| compound | system | method | remark | result |
|---|---|---|---|---|
| single N-for-O substitution in amorphous-phase InGaZnO4 | on the oxygen site formerly bound to gallium at 1.85 Å, zinc at 2.05 Å and indium at 2.16 and 2.55 Å | DFT (r2SCAN) | a learned potential made the glass; not checked against measurements, and a related check on crystals missed; a single hole may be bound too weakly; one site in one model | defect correlation energy U_eff 0.28 eV |
| self-localized holes in the peroxide configuration (q = +2) in an amorphous In-Ga-O network with 2 In to every 1 Ga | within a few Å of a VBM O site, initial bonds: O–In 2.06 Å, O–In 2.10 Å, O–In 2.28 Å | HISS | a learned potential made the glass; not checked against measurements, and a related check on crystals missed; a single hole may be bound too weakly; one site in one model | defect correlation energy U_eff -0.43 eV |
| a Mo vacancy near the interface of h-BN on monolayer MoS2 | 3.1 Å into the monolayer MoS2 from interface 2, at a site bonded to 6 S | HSE06+D3(BJ) | one site in one model; the carrier is trapped on other atoms nearby; not converged with the cell's size; a broken-symmetry spin state; this method missed its lab check | U_eff = E(q+1) + E(q−1) − 2E(q) at q = +1 0.42 eV; U_eff = E(q+1) + E(q−1) − 2E(q) at q = 0 0.84 eV; U_eff = E(q+1) + E(q−1) − 2E(q) at q = -1 0.73 eV; U_eff = E(q+1) + E(q−1) − 2E(q) at q = -2 0.85 eV |
| interstitial H near the interface of Hf0.5Zr0.5O2/SiO2 on Si(001) | 1.0 Å into the Si from interface 1, the upper (001) face of Si against SiO2, bonded to 2 Si at charge +1, bonded to 1 Si at charge -1 | HISS | one site in one model; a lower state of another sort isn't counted; not converged with the cell's size; its depth differs with its charge; the same calculation in HSE06 missed its lab check | U_eff = E(q+1) + E(q−1) − 2E(q) at q = 0 -0.75 eV |
| O interstitial near the amorphous SiO2/amorphous InGaZnO4 interface | 0.4 Å into the amorphous InGaZnO4 from interface 2, bonded to 1 O + 1 Si at charge +1, bonded to 1 Si + 1 Zn at charge -2 | DFT (r2SCAN) | one site in one model; the defect moves or rebonds away from this site; not converged with the cell's size; the same calculation in HSE06 missed its lab check | U_eff = E(q+1) + E(q−1) − 2E(q) at q = -1 -0.19 eV |
| interstitial O in amorphous In-Ga oxide (In:Ga = 3:1) | at a site where it rests at charge 0 as a peroxide ion, with O bonded to Ga at 2.03 Å, Ga at 2.03 Å, In at 2.22 Å, and O bonded to In at 2.25 Å, In at 2.29 Å | DD-PBE0 | a learned potential made the glass; not checked against measurements, and a related check on crystals missed; a single hole may be bound too weakly; one site in one model | defect correlation energy U_eff -1.24 eV |
| interstitial O in amorphous In-Ga-Zn oxide (In:Ga:Zn = 1:4:1) | at a site where it rests at charge 0 as a peroxide ion, with O bonded to Ga at 2.03 Å, Ga at 2.10 Å, and O bonded to Zn at 2.03 Å, In at 2.17 Å, In at 2.25 Å | DFT (r2SCAN) | a learned potential made the glass; not checked against measurements, and a related check on crystals missed; a single hole may be bound too weakly; one site in one model | defect correlation energy U_eff -0.31 eV |
| H interstitial near the amorphous HfO2/amorphous Al2O3 interface | host a-Al2O3, depth from interface 2: 1.9 Å, bonded neighbors: 1 O at q = +1, 2 Hf at q = -1 | DFT (r2SCAN) | one site in one model; the H stays a proton, with its electrons on the stack's own atoms; its depth differs with its charge; the same calculation in HSE06 missed its lab check | U_eff = E(q+1) + E(q−1) − 2E(q) at q = 0 -2.02 eV |
| O vacancy near where Al2O3 meets the (0001) face of 4H-SiC | 0.5 Å into the amorphous Al2O3 from interface 2, the C face, (000-1), of 4H-SiC against Al2O3, at a site bonded to 1 Al + 1 C | HISS | one site in one model; a lower structure may be missing; the same calculation in HSE06 missed its lab check | U_eff = E(q+1) + E(q−1) − 2E(q) at q = +1 0.78 eV |
| nitrogen incorporated in place of oxygen in an amorphous oxide of In, Ga and Zn in the atomic ratio 3:2:1 | at an O site originally bonded to Ga at 1.88 Å, Zn at 2.15 Å, In at 2.17 Å, Ga at 2.25 Å | DD-PBE0 | a learned potential made the glass; not checked against measurements, and a related check on crystals missed; a single hole may be bound too weakly; one site in one model | defect correlation energy U_eff 0.14 eV |
| interstitial O in amorphous Ga-Zn oxide (Ga:Zn = 1:2) | at a site where it rests at charge 0 as a peroxide ion, with O bonded to Zn at 1.97 Å, Ga at 2.21 Å, Zn at 2.24 Å, and O bonded to Zn at 1.93 Å, Zn at 2.00 Å | HSE06 (relaxed in HSE06) | a learned potential made the glass; not checked against measurements, and a related check on crystals missed; one site in one model; includes a lasting rearrangement of the glass | defect correlation energy U_eff -0.68 eV |
| interstitial O in a non-crystalline In-Ga-Zn mixed oxide (In:Ga:Zn = 1:3:2 by moles of metal) | at a site where it rests at charge 0 as a peroxide ion, with O bonded to Zn at 1.98 Å, Zn at 2.07 Å, and O bonded to Ga at 1.85 Å, Ga at 2.13 Å | DFT (r2SCAN) | a learned potential made the glass; not checked against measurements, and a related check on crystals missed; a single hole may be bound too weakly; one site in one model; includes a lasting rearrangement of the glass | defect correlation energy U_eff 0.15 eV |
| self-trapped holes (a peroxide at charge +2) in amorphous Ga2O3 | on atoms within a few Å of an O site at the top of the valence band, originally bonded to Ga at 1.84 Å, Ga at 1.90 Å | DD-PBE0 | a learned potential made the glass; not checked against measurements, and a related check on crystals missed; a single hole may be bound too weakly; one site in one model; includes a lasting rearrangement of the glass | defect correlation energy U_eff 0.02 eV |
| an O vacancy near the interface of HfO2 on Si(001) | 3.2 Å into the amorphous HfO2 from interface 2, the lower (001) face of Si against HfO2, at a site bonded to 3 Hf | DFT (r2SCAN) | one site in one model; not converged with the cell's size; a lower structure may be missing; the same calculation in HSE06 missed its lab check | U_eff = E(q+1) + E(q−1) − 2E(q) at q = +1 0.79 eV |
| N-vacancy defect near the interface of pseudomorphically strained Al0.25Ga0.75N on GaN(0001) | 6.0 Å into Al0.25Ga0.75N from interface 1, Ga-face GaN (0001) / Al0.25Ga0.75N, mixed 1 Al, 3 Ga coordination | DFT (r2SCAN) | one site in one model; the same calculation in HSE06 missed its lab check | U_eff = E(q+1) + E(q−1) − 2E(q) at q = +2 -0.16 eV; U_eff = E(q+1) + E(q−1) − 2E(q) at q = +1 2.60 eV; U_eff = E(q+1) + E(q−1) − 2E(q) at q = 0 0.26 eV |
| missing O atom near the interface of a SiO2 film on Si(001) | 0.2 Å into the Si from interface 2, Si coordination 2 | hybrid DFT (HSE06) | one site in one model; this method missed its lab check | U_eff = E(q+1) + E(q−1) − 2E(q) at q = +1 -0.96 eV |
| interstitial O in a non-crystalline In-Ga-Zn mixed oxide (In:Ga:Zn = 1:2:1 by moles of metal) | site that forms a peroxide in charge state 0, with one O bonded to Ga at 1.91 and 2.11 Å and the other to Ga at 1.95 Å and Zn at 2.03 Å | hybrid DFT (HSE06) | a learned potential made the glass; not checked against measurements, and a related check on crystals missed; a single hole may be bound too weakly; one site in one model; includes a lasting rearrangement of the glass | defect correlation energy U_eff -1.10 eV |
| interstitial O in amorphous In-Ga-Zn oxide (In:Ga:Zn = 5:1:6) | at a site where it rests at charge 0 as a peroxide ion, with O bonded to In at 2.24 Å, In at 2.31 Å, Zn at 2.42 Å, and O bonded to In at 2.20 Å, In at 2.31 Å, In at 2.35 Å | DD-PBE0 | a learned potential made the glass; not checked against measurements, and a related check on crystals missed; a single hole may be bound too weakly; one site in one model | defect correlation energy U_eff -1.25 eV |
| oxygen vacancy near the SiO2/GaN(1-100) interface | at a depth of 1.4 Å in amorphous SiO2 from interface 2, 2-fold coordinated by Si | TASK | one site in one model; the same calculation in HSE06 missed its lab check | U_eff = E(q+1) + E(q−1) − 2E(q) at q = +1 -0.81 eV |
| interstitial O2 molecule in amorphous In-Ga-Zn oxide (In:Ga:Zn = 2:3:1) | at a void-edge site hosting molecular O2 (S = 1) at q = 0, neither O coordinated to a metal | HSE06 (relaxed in HSE06) | a learned potential made the glass; not checked against measurements, and a related check on crystals missed; one site in one model | defect correlation energy U_eff -0.02 eV |
| a Ga vacancy near the interface of Al2O3 on GaN(0001) | 1.6 Å into the GaN from interface 2, the N face, (000-1), of GaN against Al2O3, at a site bonded to 4 N | HISS | one site in one model; the defect moves or rebonds away from this site; the same calculation in HSE06 missed its lab check | U_eff = E(q+1) + E(q−1) − 2E(q) at q = +2 1.11 eV; U_eff = E(q+1) + E(q−1) − 2E(q) at q = +1 -1.48 eV; U_eff = E(q+1) + E(q−1) − 2E(q) at q = 0 0.85 eV |
| nitrogen incorporated in place of oxygen in an amorphous oxide of In, Ga and Zn in the atomic ratio 5:1:3 | at an O site with original Zn–O bonds of 1.90 and 2.10 Å and In–O bonds of 2.11 and 2.15 Å | hybrid DFT (HSE06) | a learned potential made the glass; not checked against measurements, and a related check on crystals missed; a single hole may be bound too weakly; one site in one model | defect correlation energy U_eff -0.13 eV |
| Ge dangling bond with mixed back-bonding (two Si, one Ge) near SiO2-covered relaxed Si0.75Ge0.25(001) | depth in Si0.75Ge0.25 = 1.4 Å, relative to interface 1 | HISS | one site in one model; the same calculation in HSE06 failed its lab check on Si and SiC | U_eff = E(q+1) + E(q−1) − 2E(q) at q = 0 0.81 eV |
| an As vacancy near the interface of Al2O3 on cation-terminated In0.5Ga0.5As(001) | 1.9 Å into the In0.5Ga0.5As from interface 2, the lower cation-terminated (001) face of In0.5Ga0.5As against Al2O3, at a site bonded to 2 Ga + 2 In | hybrid DFT (HSE06) | one site in one model; includes a wider rearrangement of the stack; the defect moves or rebonds away from this site; this method missed its lab check | U_eff = E(q+1) + E(q−1) − 2E(q) at q = +2 -0.58 eV; U_eff = E(q+1) + E(q−1) − 2E(q) at q = +1 1.01 eV |